A W atom occupying a Si lattice site in 4H-SiC (4H phase, S = 3/2 center at the Si h site, net charge -1 e, local symmetry close to C_3v) was studied in DFT-HSE06, where its total spin population on the C atoms equals 0.58 electrons, its total spin population on the Si atoms equals 0.76 electrons and its total spin population on the W atoms equals 1.66 electrons.